Simulation summary

- beta-N4Si3, substitutional hafnium impurity at the silicon site next to a silicon-on-nitrogen antisite (Hf(Si)–Si(N)), charge 0, spin 1/2, on the N site with 3 Si at a mean 1.74 Å, about C1 symmetry, nucleus: Si with 4 N at 1.71 to 1.76 Å, 3.49 Å from the atom with the most spin: DD-PBE0 on HSE06 geometries (remark: the isotropic part lacks core polarization) ²⁹Si isotropic hf coupling (A_xx + A_yy + A_zz)/3 -10.3 MHz, anisotropic ²⁹Si hyperfine constant b (A∥ = a + 2b) -0.30 MHz
- third transition state in the aqueous cleavage of the Si-C bond of SiF3-CH2SiH3 (a cluster model of SiC or SiCO) by water (helped by ethylenediamine), 3 further explicit waters, etchant at 1 mol/L, associative path; at this point: Si-C breaks and H transfer: B3LYP-D4/C-PCM r(Si–C_leaving) 2.743 Å, modulus of the imaginary frequency ω_i 238 cm^-1
- alpha-cristobalite SiO2 (101) surface carrying 4.9 × 10¹⁴ single silanols/cm², band of the C-C stretch of CH bonded to two C and Hf (the higher in wavenumber of 2 such; 2 modes per cell) at the reacting site after the step O-Hf(C5H5)(NMe2)(OH)* + H2O → O-Hf(C5H5)(OH)2* + HNMe2 (earlier: HfCp(NMe2)3 binds at O-H and loses NMe2 as HNMe2, then H2O replaces the grafted group's NMe2 with OH, releasing HNMe2), A_cell = 1.6 nm²: rev-vdW-DF2 (remark: the product may have lower forms) mean length of the bonds involved in the stretch 1.422 Å
- SiH3SiHSiH3 adsorbed on Si-terminated CoSi2(111) precovered with 2.7 Me-amd per nm², 1.49 nm² cell, Me-amd: N,N'-dimethylacetamidinate: rev-vdW-DF2 (remark: this method missed its lab check on clean surfaces; a bond is so stretched that an adsorbate may be little more than its pieces; an adsorbed state may be short-lived; the layer has a lower arrangement that the search missed; the clean surface was searched harder than the layer; the clean surface's cell may differ in width) E_ads − E_ads(clean surface), positive if weaker 1.09 eV
- SiO2/4H-SiC structure (polar faces) after nitridation, C atom (bonded to 4 Si at 1.78 to 1.87 Å; 2.7 Å from the defect's centre; 1.6 Å into the 4H-SiC from the interface at the Si face (0001) of 4H-SiC) at interstitial H (charge +1; 1.1 Å into the amorphous SiO2 from the interface at the Si face (0001) of 4H-SiC) in a stack: r²SCAN ΔSCF on HSE06 geometries (remark: atoms' shifts narrowly missed their lab check; one small model of the interface) C 1s CLS vs. the mean BE inside defect-free 4H-SiC 0.29 eV
- bare hexagonal La2O3(0001), S atom (bonded to H and C, and to La of the surface) of intact adsorbed EtSH, coverage 0.83 per nm²: r²SCAN on r²SCAN+rVV10 geometries (remark: at best metastable, as a reacted form is lower; a little less sure, as it converged slowly) Q_Bader of S (final state, incl. core-hole charge) -0.03 e, screening electrons gained by the adsorbate with the core hole (Bader count, which overstates charge transfer) 0.13
- Al (Fm-3m), random distribution of Cu on the Al sublattice, defect-to-lattice-site ratio 12.0:100: PBEsol electronic density of states at the Fermi energy, N(E_F) 0.38 states/(eV atom)
- wurtzite CdSe (P63mc), Pt on Cd's site: r²SCAN+rVV10 with HSE06 band edges (remark: such peaks were too low in GaN) peak photon energy emitted if electron capture by the +1 charge state is radiative 0.67 eV
- a-InGaZnO4 (cooling rate 3 K/ps), O atom (bonded to 1 In, 1 Ga and 1 Zn; 3.08 Å from the defect) at an O vacancy with one H 3.7 Å away (charge -1; as H on metal; the missing O was bonded to 1 In, 1 Ga and 2 Zn; the metals nearest to the vacant site are Ga at 1.2 Å, Ga at 1.7 Å, Ga at 2.8 Å, Zn at 3.0 Å and In at 3.3 Å): r2SCAN (remark: such values missed their lab check; a learned potential made the glass; it may ionize in a larger cell; metals trap two of the electrons, and in HSE06 such forms are almost never as stable as charge +1) ¹⁷O quadrupolar coupling constant C_Q 5.29 MHz, EFG asymmetry parameter η 0.47
- InP (space group F-43m) doped with 3.1×10²⁰ cm⁻³ Ca occupying 1.56% of the In sublattice, periodic dopant array, charge state q = 0, cell fixed to the undoped r2SCAN+rVV10 lattice, no SOC: r2SCAN (remark: not checked against measurements) dopant scattering strength for holes 0.16 eV from the band edge at scattering vector 0.46 Å⁻¹, as rms matrix element times cell volume 30 eV Å³
- Al2Pt (Fm-3m), substitutional yttrium impurity at the aluminum site (Y(Al)): optB86b-vdW on r²SCAN geometries (remark: not checked against measurements; may not be converged with the cell's size) dissolution energy of Y with elemental bulk Y and Al as reference states 0.47 eV
- Al(CH3)2Cl* → Al(CH3)2* + Cl* step on RuAl(100) with Al termination and 3.1 Cp per nm² preadsorbed, lateral cell area: 1.61 nm²: RPBE//rev-vdW-DF2 (remark: the barrier may be far too high, as the top wasn't joined to the reactant; no saddle, as the path falls straight to the products) E_a along the proposed path (from the adsorbed reactant) 1.55 eV
- diffusion of the Si self-interstitial along the (103)[010] symmetric tilt grain boundary in C11b MoSi2: r2SCAN (remark: not checked against measurements) migration barrier in the easiest direction minus the bulk's, plus the segregation energy -0.07 eV
- vitreous HfAl2O5, reaction Al-O + H2 → Al-H + H-O of one molecule with one Al-O bond, for one representative 1.82 Å Al–O bond, attacked Al coordinated by 5 O, leaving O by 3 Al, at 98° and 132° to the breaking bond: PBE0-D3(BJ) on r²SCAN+rVV10 geometries (remark: a learned potential made the glass; the attacked bond doesn't fully break) theoretical HOMO–LUMO gap of the transition-state cell at Γ 6.18 eV, theoretical Γ-point electronic gap of the cell in the reaction's final state 6.18 eV
- alpha-quartz GeO2 (P3121), substitutional yttrium impurity at the germanium site next to an oxygen vacancy (Y(Ge)–V(O)), charge 0, spin 1/2, about C1 symmetry, nucleus: O with 2 Ge at 1.77 to 1.78 Å and 1 Y at 2.90 Å, 1.78 Å from the atom with the most spin: HSE06 (remark: this charge is never the stable one) site-projected net spin of p character (PAW sphere) 0.082 electrons
- Mo3Si (Pm-3n), substitutional zirconium impurity at the molybdenum site (Zr(Mo)), rich limits from the elemental reference phases or the onset of spontaneous vacancy formation, neglecting secondary compound phases: RPBE on r²SCAN geometries (remark: not checked against measurements) defect formation energy of dissolved Zr, Mo-rich chemical potentials, bulk Zr reference -0.04 eV, defect formation energy of dissolved Zr, Si-rich chemical potentials, bulk Zr reference -0.45 eV
- AlN, substitutional potassium impurity at the aluminum site (K(Al)), total spin moment of 1 μB in the -1 charge state and 0 μB in the -2 charge state: DD-r²SCAN (remark: such barriers missed their lab check, and real ones can be far lower) classical barrier to electron trapping by the defect in charge state -1, from configuration-coordinate curves 2.25 eV, activation barrier for capture of an electron at charge -1, Marcus model 2.36 eV, E_b (Marcus), hole capture, q = -2 0.88 eV
- vitreous GeS2, one N2 molecule, guest in the most stable position of one cell, its centre 3.03 Å from the nearest atom of the empty glass, nearest guest–host pair N–S at 3.17 Å: r²SCAN+rVV10 (remark: not checked against measurements; a learned potential made the glass) incorporation energy E_inc (free-gas reference, negative means bound) -0.10 eV, zero-point energy correction to the solution energy 0.03 eV
- YF3(010), reaction Y* + 3 F* + 2 SiI4(g) → Y vacancy + YFI2(g) + 2 SiFI3(g) at a top Y atom (originally bonded to 8 F), 1.66 nm² cell: rev-vdW-DF2//r²SCAN+rVV10 (remark: r2SCAN+rVV10 missed its lab check on which materials etch) overall ΔE per removed atom 4.91 eV
- interstitial H near the interface of amorphous La2O3 on amorphous SiO2, 5.3 Å into the amorphous La2O3 from interface 2, bonded to 1 O at charge +1, bonded to 3 La at charge -1: r2SCAN (remark: one site in one model; not converged with the cell's size; the same calculation in HSE06 missed its lab check) (+1/-1) charge transition level above the a-La2O3 VBM 2.52 eV
- Ti(N(CH3)2)2Cl2 adsorbed on Si-terminated C54-TiSi2(111) precovered with 8.8 Si per nm², 1.36 nm² cell: optB88-vdW//rev-vdW-DF2 (remark: the same calculation in rev-vdW-DF2 missed its lab check on clean surfaces; it binds differently on the clean surface) E_ads − E_ads(clean surface), positive if weaker 0.86 eV
- a-InGaZnO (In:Ga:Zn = 4:1:1), O atom (bonded to 3 In and 1 Zn; 3.53 Å from the defect) at interstitial H (charge -1; as H on metal; nearest metals Zn at 1.6 Å, In at 1.9 Å, Ga at 2.8 Å, In at 2.9 Å and Ga at 3.0 Å): r2SCAN (remark: such values missed their lab check; a learned potential made the glass; usually not the lowest form at this charge; includes a lasting rearrangement of the glass) ¹⁷O quadrupolar coupling constant C_Q -2.17 MHz, EFG asymmetry parameter η 0.28
- zircon (O4SiZr), substitutional fluorine impurity at the oxygen site next to a substitutional lanthanum impurity at the zirconium site (F(O)–La(Zr)), charge -1, spin 1/2, about Cs symmetry, nucleus: Zr with 7 O at 2.14 to 2.35 Å and 1 F at 2.38 Å, with the most spin: r²SCAN on HSE06 geometries (remark: not checked against measurements; this charge is never the stable one) C_Q(⁹¹Zr) -44.8 MHz
- rhombohedral AlLaO3, substitutional iron impurity at the aluminum site (Fe(Al)), total spin moment of 4 μB in the +1 charge state and 5 μB in the 0 charge state: r2SCAN (remark: the carrier changes its orbital on the way; from an extrapolated curve; such barriers missed their lab check, and real ones can be far lower) classical barrier to electron trapping by the defect in charge state +1, from configuration-coordinate curves 0.92 eV, classical hole capture barrier at charge 0 from the configuration coordinate diagram 0.00 eV